DFT results

We ran HSE06 on O incorporated on the C sublattice in tetragonal YRhBC (P4/nmm, no. 129) (1-in-8 replacement) and found that its density of states within about 0.4 eV of the Fermi level is 0.256 states/eV per atom.
When W incorporated on the Hf sublattice in CdI2-type HfTe₂ (1-in-9 replacement) is calculated with rev-vdW-DF2, the density of states within about 0.4 eV of the Fermi level is 0.403 states/eV per atom.
We ran vdW-DF2 on rhombohedral intermetallic Fe₆MnCo₂ (R-3, no. 148) (remark: doubtful: it includes the strain energy of another functional's geometry) and found that its formation energy is 0.11 eV per atom.
When RuCoCu (P-3m1) is calculated with PBEsol, the volume is 11.9 Å³ per atom.
When a (110)-oriented surface of orthorhombic CaZn₂Sb₂ (calcium zinc antimonide) (Amm2, no. 38) (film thickness 12.2 Å) is calculated with PBEsol, the mean distance to the nearest neighbour is 2.702 Å, the distance between the film's outermost nuclei is 11.47 Å and the shortest distance between two atoms is 2.520 Å.
We ran PBEsol on Re incorporated on the W sublattice (site 1 of 3) in monoclinic intermetallic Ta₃W₃Mo (Cm, no. 8) (1-in-12 replacement) and found that its density of states within about 0.4 eV of the Fermi level is 0.585 states/eV per atom.
When Ni substituting for Zn in ZnO (F-43m) (1 in 27) is calculated with r2SCAN+rVV10 (remark: doubtful: the run may have ended in a false, metastable or unconverged electronic or spin state), the substitution energy is 2.25 eV.
When Ag incorporated on the Ir sublattice in tetragonal intermetallic ScIr₂In (P4/mmm, no. 123) (1-in-16 replacement) is calculated with MACE-MPA-0 (machine-learned potential), the substitution energy is 0.98 eV.
When As incorporated on the S sublattice (site 2 of 5) in trigonal W₂MoS₅Te (P3m1, no. 156) (1-in-20 replacement) is calculated with HSE06+D3(BJ) (remark: doubtful: it includes the strain energy of another functional's geometry), the substitution energy is 2.06 eV.
When a (010)-oriented surface of monoclinic Zr₂NiS₄ (zirconium nickel sulfide) (Cm, no. 8) (film thickness 7.3 Å) is calculated with r2SCAN, the surface energy is 0.91 J/m².
When a (10-10) film of Ag2CrO2 (about 10 Å thick) is calculated with PBEsol, the work function is 4.50 eV.
We ran LDA on neutral Ga on the P site (site 3 of 3) in monoclinic Ga₆P₅Sb (Cm, no. 8) (36-atom simulation cell, with respect to the elemental phases) (remark: doubtful: it includes the strain energy of another functional's geometry) and found that its formation energy is 1.46 eV.
We ran MACE-MPA-0 (machine-learned potential) on Mn incorporated on the Co sublattice in tetragonal intermetallic HfCo₂Al₅ (I4/mmm, no. 139) (1-in-8 replacement) and found that its substitution energy is 0.94 eV.
When a 2D sheet of rhombohedral TiSn₂S₆ (titanium tin sulfide) (R-3, no. 148) (layer count 2) is calculated with r2SCAN+D3(BJ) (remark: doubtful: the cells may differ in a second way, such as a distortion that only some of them made, so their differences needn't come from the stated change), the theoretical smallest direct gap is 0.947 eV.
We ran HSE06 on a (110)-oriented surface of orthorhombic intermetallic Au₂Zn₂Al (Cmc2₁, no. 36) (film thickness 12.5 Å) (remark: doubtful: it includes the strain energy of another functional's geometry) and found that its surface energy is 1.04 J/m².
When the (010) surface of Ti6MoCo5 (Cmmm) (12.5 Å film) is calculated with r2SCAN, the work function is 4.36 eV.
When a (100)-oriented surface of tetragonal BeHg₃S₄ (beryllium mercury sulfide) (I-42m, no. 121) (film thickness 5.6 Å) is calculated with r2SCAN, the surface energy is 0.62 J/m².
When a neutral native Ag interstitial in tetragonal AgCu₂BiF₈ (silver copper bismuth fluoride) (I422, no. 97) (periodic cell with 24 atoms) is calculated with r2SCAN, the largest shift of a host atom is 0.368 Å.
When the (100) surface of CsBeF3 (P212121) (4.8 Å film) is calculated with HSE06, the electron affinity is 0.59 eV.
When BaPtZn3 (I4mm) is calculated with SG4, the theoretical band gap is 0.00 eV.
When Ni incorporated on the Ge sublattice in orthorhombic LaZn₂GaGe (lanthanum zinc gallium germanide) (Cmme, no. 67) (1-in-6 replacement) is calculated with SOGGA, the density of states within about 0.4 eV of the Fermi level is 0.307 states/eV per atom.
We ran EAM (force field) on triclinic intermetallic PdFeCu₃Ni₂ (P1, no. 1) and found that its elastic Debye temperature is 321.8 K.
When Ga incorporated on the Sn sublattice (site 2 of 2) in rhombohedral Sn₂BiTaO₆ (tin bismuth tantalum oxide) (R3, no. 146) (1-in-8 replacement) is calculated with rMS-RPBEl, the theoretical widest gap near the Fermi level is 0.691 eV and the theoretical gap between filled and empty levels is 0.691 eV.
When a (101)-oriented surface of tetragonal intermetallic MnAl (P4/mmm, no. 123) (film thickness 8.5 Å) is calculated with r2SCAN, the magnetic moment is 1.44 μB per atom.